Computed values

At the DFT-r2SCAN level, SrSiN2(1 0 0) [P21/c] shows a surface energy of 0.67 J/m².